Task: estimate the r2SCAN result for CH3|Ge1Si1|H at −0.48% strain with 20×10¹² electrons per cm².
Answer: applied gate voltage 3.62 V and CET 1.65 nm

Q: What does VASP (PBE, rigid bands) give for CN|Si1Ge1|Br at +2% strain with 20×10¹² electrons per cm²?
A: The applied gate voltage is -1.40 V and the CET is 1.82 nm.